Compound	System	Theory	Remark	Electronic energy of the post-reactive complex measured from the reactants at infinite separation [kJ mol⁻¹]
water attack on Ge(OH)3-Cl with Ge–Cl bond rupture in aqueous media	3 further explicit waters, in pure water, associative path	ωB97M-V/SMD//B3LYP-D4	this method missed its lab check	-42.9
Si-N cleavage reaction in the SiN_x wet etch by aqueous HCl (model cluster SiF3-NHSiH3)	3 further explicit waters, etchant at 1 mol/L, its parts already together, associative path	ωB97M-V/SMD//B3LYP-D4	this method missed its lab check	-82.1
Ge–O bond cleavage in Ge(OH)3-OH by F⁻ in aqueous solution	3 further explicit waters, etchant at 1 mol/L, associative path	ωB97M-V/SMD//B3LYP-D4	this method missed its lab check	-69.5
Si–Si bond cleavage in the silicon cluster model Si(SiH3)2(OH)-SiH3 by OH⁻ in the presence of N(CH3)4⁺ in aqueous solution	3 further explicit waters, etchant at 1 mol/L, its parts already together, associative path	ωB97M-V/SMD//B3LYP-D4	this method missed its lab check	-161.2
aqueous cleavage of the Si-O bond of SiF2-O in the ring SiF2O(SiH2O)3 (a cluster model of SiO2) by water	3 further explicit waters, in pure water, associative path	ωB97M-V/SMD//B3LYP-D4	this method missed its lab check	-28.4
Ti–O bond cleavage in Ti(OH)2F-OTi(OH)3 (a cluster model of TiO2) by HF2⁻ in aqueous solution	3 further explicit waters, etchant at 1 mol/L, a path on which the metal first binds the new group	ωB97M-V/SMD//B3LYP-D4	this method missed its lab check; includes the metal's uptake of water; the metal may hold too few waters; forms with a further bridge, which can be much lower, were left out	-132.7
Si-Si bond-breaking attack of HF2⁻(aq) on the Si(SiH3)(OH)2-SiH3 cluster model of silicon	3 further explicit waters, etchant at 1 mol/L, associative path	ωB97M-V/SMD//B3LYP-D4	this method missed its lab check	-169.1
Ge–O bond cleavage in GeCl(OH)2-OGeH3 (a cluster model of GeO2) by HF together with H3O⁺ in aqueous solution	3 further explicit waters, etchant at 1 mol/L, its parts already together, associative path	ωB97M-V/SMD//B3LYP-D4	this method missed its lab check	-54.5